{"formula": "Rb2HgGeSe4", "sg": "I-42m", "xc": "PET-OMat-S (machine-learned potential)", "G_H [GPa]": 7.68, "Young's modulus (Voigt–Reuss–Hill average) [GPa]": 20.09, "c11 [GPa]": 28.28, "c12 [GPa]": 10.10, "c13 [GPa]": 6.38, "c33 [GPa]": 61.23}
{"formula": "Ga₂Sc₄Ge₃O₁₅", "sg": "No. 9", "xc": "MACE-MPA-0 (machine-learned potential)", "G_H [GPa]": 58.83, "Young's modulus (Voigt–Reuss–Hill average) [GPa]": 154.2, "highest Γ-point phonon frequency of the simulation cell [cm^-1]": 793.5, "enthalpy of mixing ΔH_mix from the C2/c end members Sc₂GeO₅ and Ga₂GeO₅ [meV atom⁻¹]": 15.07, "Poisson's ratio (Hill)": 0.311, "speed of sound (longitudinal, polycrystalline) [km s⁻¹]": 7.071}
{"formula": "Y3Sc2GaSe6", "sg": "Cm", "xc": "MACE-MPA-0 (machine-learned potential)", "G_H [GPa]": 34.50, "Young's modulus (Voigt–Reuss–Hill average) [GPa]": 88.09, "highest Γ-point phonon frequency of the simulation cell [cm^-1]": 190.5, "enthalpy of mixing ΔH_mix from the R3m end members YScSe₂ and YGaSe₂ [meV atom⁻¹]": 5.225, "Poisson's ratio (Hill)": 0.277, "speed of sound (longitudinal, polycrystalline) [km s⁻¹]": 4.585}
{"formula": "RuSn8", "sg": "P-62m", "xc": "MACE-MPA-0 (machine-learned potential)", "G_H [GPa]": 9.08, "Young's modulus (Voigt–Reuss–Hill average) [GPa]": 25.87, "c11 [GPa]": 65.94, "c12 [GPa]": 58.38, "c13 [GPa]": 47.32, "c33 [GPa]": 74.94}
{"formula": "ordered Zn₀.₇₅Cd₀.₂₅SnAs₁.₅Sb₀.₅", "sg": "No. 1", "xc": "PET-MAD-S 1.6+D3(BJ) (machine-learned potential)", "G_H [GPa]": 27.90, "Young's modulus (Voigt–Reuss–Hill average) [GPa]": 71.67, "highest Γ-point phonon frequency of the simulation cell [cm^-1]": 237.1, "enthalpy of mixing ΔH_mix from the C2 end members Cd₂Sn₂As₃Sb and Zn₂Sn₂As₃Sb [meV atom⁻¹]": 5.797, "Poisson's ratio (Hill)": 0.284, "speed of sound (longitudinal, polycrystalline) [km s⁻¹]": 4.041}
{"formula": "In₂Au₂Mg₃Ge₂", "sg": "No. 8", "xc": "MACE-MPA-0 (machine-learned potential)", "G_H [GPa]": 10.08, "Young's modulus (Voigt–Reuss–Hill average) [GPa]": 28.35, "highest Γ-point phonon frequency of the simulation cell [cm^-1]": 218.0, "Poisson's ratio (Hill)": 0.406, "speed of sound (longitudinal, polycrystalline) [km s⁻¹]": 2.968, "transverse wave speed c_T in a polycrystalline solid [km s⁻¹]": 1.179}
{"formula": "Fe₆BGe₂", "sg": "No. 189", "xc": "DFT-PBEsol", "G_H [GPa]": 88.84, "Young's modulus (Voigt–Reuss–Hill average) [GPa]": 232.0, "c11 [GPa]": 318.1, "c12 [GPa]": 169.2, "c13 [GPa]": 148.4, "c33 [GPa]": 246.6}
{"formula": "Ti6Ni7", "sg": "R-3m", "xc": "PET-OMat-S (machine-learned potential)", "G_H [GPa]": 74.57, "Young's modulus (Voigt–Reuss–Hill average) [GPa]": 193.0, "c11 [GPa]": 283.4, "c12 [GPa]": 113.8, "c13 [GPa]": 86.00, "c33 [GPa]": 271.9}
{"formula": "NaCl-type BiY", "xc": "DFT-r2SCAN", "G_H [GPa]": 36.38, "Young's modulus (Voigt–Reuss–Hill average) [GPa]": 90.32, "c11 [GPa]": 138.0, "c12 [GPa]": 18.30, "c44 [GPa]": 25.77, "Poisson's ratio (Hill)": 0.241}
{"formula": "Mo₂Nb", "sg": "No. 139", "xc": "PET-OMat-S (machine-learned potential)", "G_H [GPa]": 86.36, "Young's modulus (Voigt–Reuss–Hill average) [GPa]": 229.8, "c11 [GPa]": 387.0, "c12 [GPa]": 147.9, "c13 [GPa]": 148.4, "c33 [GPa]": 368.0}
{"formula": "Ni₂CoRu₃Fe", "sg": "No. 38", "xc": "PET-OMat-S (machine-learned potential)", "G_H [GPa]": 117.0, "Young's modulus (Voigt–Reuss–Hill average) [GPa]": 290.1, "highest Γ-point phonon frequency of the simulation cell [cm^-1]": 261.0, "Poisson's ratio (Hill)": 0.240, "speed of sound (longitudinal, polycrystalline) [km s⁻¹]": 5.715, "transverse wave speed c_T in a polycrystalline solid [km s⁻¹]": 3.343}
{"formula": "spinel CdIn2O4", "sg": "Fd-3m", "xc": "MACE-MPA-0 (machine-learned potential)", "G_H [GPa]": 43.63, "Young's modulus (Voigt–Reuss–Hill average) [GPa]": 117.3, "c11 [GPa]": 162.1, "c12 [GPa]": 107.0, "c44 [GPa]": 59.41, "Poisson's ratio (Hill)": 0.344}
{"formula": "SiBiTe₃", "sg": "No. 162", "xc": "BEEF-vdW", "G_H [GPa]": 6.75, "Young's modulus (Voigt–Reuss–Hill average) [GPa]": 16.85, "c11 [GPa]": 46.95, "c12 [GPa]": 15.41, "c13 [GPa]": 2.97, "c33 [GPa]": 6.79}
{"formula": "GdVO3", "sg": "Pnma", "xc": "PET-OMat-S (machine-learned potential)", "remark": "not the ground state", "G_H [GPa]": 64.11, "Young's modulus (Voigt–Reuss–Hill average) [GPa]": 171.9, "Poisson's ratio (Hill)": 0.341, "speed of sound (longitudinal, polycrystalline) [km s⁻¹]": 6.098, "transverse wave speed c_T in a polycrystalline solid [km s⁻¹]": 2.999, "Debye temperature derived from elastic moduli [K]": 438.7}
{"formula": "Mn5FeGeGa", "sg": "Amm2", "xc": "SevenNet-0 (machine-learned potential)", "G_H [GPa]": 31.89, "Young's modulus (Voigt–Reuss–Hill average) [GPa]": 87.43, "highest Γ-point phonon frequency of the simulation cell [cm^-1]": 250.4, "Poisson's ratio (Hill)": 0.371, "speed of sound (longitudinal, polycrystalline) [km s⁻¹]": 4.343, "transverse wave speed c_T in a polycrystalline solid [km s⁻¹]": 1.970}
{"formula": "CuNi₂Zr", "sg": "No. 139", "xc": "MACE-MPA-0 (machine-learned potential)", "G_H [GPa]": 62.01, "Young's modulus (Voigt–Reuss–Hill average) [GPa]": 164.2, "c11 [GPa]": 209.5, "c12 [GPa]": 116.9, "c13 [GPa]": 134.3, "c33 [GPa]": 216.9}
{"formula": "ordered Cd₀.₈Zn₀.₂S₀.₈Te₀.₂", "sg": "No. 160", "xc": "DFT-PBEsol", "G_H [GPa]": 16.73, "Young's modulus (Voigt–Reuss–Hill average) [GPa]": 45.72, "c11 [GPa]": 82.02, "c12 [GPa]": 44.09, "c13 [GPa]": 40.69, "c33 [GPa]": 99.89}
{"formula": "Al₃IrTa₂", "sg": "No. 194", "xc": "PET-OMat-S (machine-learned potential)", "G_H [GPa]": 92.23, "Young's modulus (Voigt–Reuss–Hill average) [GPa]": 235.3, "c11 [GPa]": 281.8, "c12 [GPa]": 96.02, "c13 [GPa]": 131.1, "c33 [GPa]": 298.9}
{"formula": "SnPt₂Sr₂", "sg": "No. 15", "xc": "SevenNet-l3i5 (machine-learned potential)", "G_H [GPa]": 20.17, "Young's modulus (Voigt–Reuss–Hill average) [GPa]": 54.29, "Poisson's ratio (Hill)": 0.346, "speed of sound (longitudinal, polycrystalline) [km s⁻¹]": 3.114, "transverse wave speed c_T in a polycrystalline solid [km s⁻¹]": 1.512, "Debye temperature derived from elastic moduli [K]": 171.3}
{"formula": "TiCoNiGa", "sg": "F-43m", "xc": "MACE-MPA-0 (machine-learned potential)", "G_H [GPa]": 55.62, "Young's modulus (Voigt–Reuss–Hill average) [GPa]": 151.1, "c11 [GPa]": 203.9, "c12 [GPa]": 165.5, "c44 [GPa]": 109.2, "Poisson's ratio (Hill)": 0.359}
{"formula": "Ti6NbBi", "sg": "Amm2", "xc": "PET-OMat-S (machine-learned potential)", "G_H [GPa]": 31.55, "Young's modulus (Voigt–Reuss–Hill average) [GPa]": 86.10, "Poisson's ratio (Hill)": 0.365, "speed of sound (longitudinal, polycrystalline) [km s⁻¹]": 4.707, "transverse wave speed c_T in a polycrystalline solid [km s⁻¹]": 2.172, "Debye temperature derived from elastic moduli [K]": 276.5}
{"formula": "PbSnLa₄Ge₄", "sg": "No. 83", "xc": "PET-MAD-S 1.6 (machine-learned potential)", "G_H [GPa]": 28.71, "Young's modulus (Voigt–Reuss–Hill average) [GPa]": 73.28, "highest Γ-point phonon frequency of the simulation cell [cm^-1]": 204.7, "enthalpy of mixing ΔH_mix from the P4/mbm end members La₂SnGe₂ and La₂PbGe₂ [meV atom⁻¹]": 0.594, "Poisson's ratio (Hill)": 0.276, "speed of sound (longitudinal, polycrystalline) [km s⁻¹]": 3.569}
{"formula": "Mn3BeSe4", "sg": "P-43m", "xc": "DFT-r2SCAN", "remark": "not the ground state", "G_H [GPa]": 23.09, "Young's modulus (Voigt–Reuss–Hill average) [GPa]": 61.54, "maximum site-projected spin moment [μB]": 4.455, "enthalpy of mixing ΔH_mix from the F4̄3m end members BeSe and MnSe [meV atom⁻¹]": 28.56, "Poisson's ratio (Hill)": 0.333, "speed of sound (longitudinal, polycrystalline) [km s⁻¹]": 4.609}
{"formula": "Ga₁₂Mn", "sg": "No. 204", "xc": "DFT-r2SCAN", "remark": "doubtful", "G_H [GPa]": 20.96, "Young's modulus (Voigt–Reuss–Hill average) [GPa]": 55.97, "c11 [GPa]": 84.94, "c12 [GPa]": 42.50, "c44 [GPa]": 20.79, "Poisson's ratio (Hill)": 0.335}
{"formula": "SnZnPAs", "sg": "No. 24", "xc": "DFT-PBEsol", "G_H [GPa]": 36.35, "Young's modulus (Voigt–Reuss–Hill average) [GPa]": 92.31, "Poisson's ratio (Hill)": 0.270}
{"formula": "ordered Cd₀.₇₅Zn₀.₂₅Te₀.₅Se₀.₅", "sg": "No. 5", "xc": "DFT-r2SCAN", "G_H [GPa]": 17.46, "Young's modulus (Voigt–Reuss–Hill average) [GPa]": 46.79, "highest Γ-point phonon frequency of the simulation cell [cm^-1]": 197.9, "enthalpy of mixing ΔH_mix from the I4̄2m end members Cd₃ZnTe₄ and Cd₃ZnSe₄ [meV atom⁻¹]": 9.009, "Poisson's ratio (Hill)": 0.340, "speed of sound (longitudinal, polycrystalline) [km s⁻¹]": 3.569}
{"formula": "ordered W₀.₅Mo₀.₅S₀.₅Se₁.₅", "sg": "No. 26", "xc": "MACE-MPA-0+D3(BJ) (machine-learned potential)", "G_H [GPa]": 33.63, "Young's modulus (Voigt–Reuss–Hill average) [GPa]": 83.77, "Poisson's ratio (Hill)": 0.245}
{"formula": "FeZrScSi₂", "sg": "No. 12", "xc": "MACE-MPA-0 (machine-learned potential)", "G_H [GPa]": 78.67, "Young's modulus (Voigt–Reuss–Hill average) [GPa]": 196.7, "highest Γ-point phonon frequency of the simulation cell [cm^-1]": 401.5, "Poisson's ratio (Hill)": 0.250, "speed of sound (longitudinal, polycrystalline) [km s⁻¹]": 6.765, "transverse wave speed c_T in a polycrystalline solid [km s⁻¹]": 3.905}
{"formula": "Mn₂SrSiGe", "sg": "No. 63", "xc": "SevenNet-l3i5 (machine-learned potential)", "remark": "doubtful: it relaxed to a cell whose proportions differ from the given one's by over 8%", "G_H [GPa]": 39.65, "Young's modulus (Voigt–Reuss–Hill average) [GPa]": 97.44, "highest Γ-point phonon frequency of the simulation cell [cm^-1]": 329.1, "enthalpy of mixing ΔH_mix from the I4/mmm end members SrMn₂Ge₂ and SrMn₂Si₂ [meV atom⁻¹]": -6.383, "Poisson's ratio (Hill)": 0.229, "speed of sound (longitudinal, polycrystalline) [km s⁻¹]": 4.598}
{"formula": "AlMo₂", "sg": "No. 164", "xc": "PET-MAD-S 1.6 (machine-learned potential)", "G_H [GPa]": 120.3, "Young's modulus (Voigt–Reuss–Hill average) [GPa]": 304.6, "c11 [GPa]": 371.9, "c12 [GPa]": 145.1, "c13 [GPa]": 125.9, "c33 [GPa]": 417.4}
{"formula": "ordered Cs₀.₄Na₀.₆Br", "sg": "No. 12", "xc": "PET-OMat-S+D3(BJ) (machine-learned potential)", "G_H [GPa]": 7.64, "Young's modulus (Voigt–Reuss–Hill average) [GPa]": 19.81, "highest Γ-point phonon frequency of the simulation cell [cm^-1]": 180.2, "Poisson's ratio (Hill)": 0.297, "speed of sound (longitudinal, polycrystalline) [km s⁻¹]": 2.733, "transverse wave speed c_T in a polycrystalline solid [km s⁻¹]": 1.468}
{"formula": "Ca2Cu4SiGe", "sg": "P-3m1", "xc": "PET-OMAD-S (machine-learned potential)", "G_H [GPa]": 40.07, "Young's modulus (Voigt–Reuss–Hill average) [GPa]": 99.14, "c11 [GPa]": 181.6, "c12 [GPa]": 52.39, "c13 [GPa]": 16.33, "c33 [GPa]": 84.73}